First-principles data

When FeCoB2 in Pmn21, #31 is calculated with DFT (PBE), the DOS near EF (about ±0.2 eV) is 0.591 states/eV per atom, the spin polarization near the Fermi level is -65.83 % and the maximum site-projected spin moment is 1.288 μB.
When CoPtSi4 in R-3m, #166 is calculated with DFT (r2SCAN), the DOS near EF (about ±0.2 eV) is 0.178 states/eV per atom.
We ran revPBE on the MnP-type nickel monosilicide (001) surface (5.5 Å film) and found that its DOS near EF (about ±0.2 eV) is 0.578 states/eV per atom.
We ran DFT (PBEsol) on a thin film exposing the (110) face of rhodium metal (about 8 Å thick, with Cu for the outermost Rh) and found that its DOS near EF (about ±0.2 eV) is 1.415 states/eV per atom.
We ran DFT (PBE) on NbMn in R-3m, #166 and found that its DOS near EF (about ±0.2 eV) is 0.989 states/eV per atom and its average vF is 4.502 10⁵ m/s.
When a two-dimensional crystal of 1T-chromium ditelluride in P-3m1, #164 (1 layer) is calculated with rVV10, the DOS near EF (about ±0.2 eV) is 0.624 states/eV per atom, the spin polarization near the Fermi level is 65.76 % and the maximum site-projected spin moment is 2.656 μB.
We ran DFT (PBEsol) on the Zr2NbN3 (010) surface in Immm, #71 (6.8 Å film) (remark: doubtful) and found that its DOS near EF (about ±0.2 eV) is 0.304 states/eV per atom.
We ran DFT (LDA) on NbMo in Cmmm and found that its DOS near EF (about ±0.2 eV) is 0.675 states/eV per atom.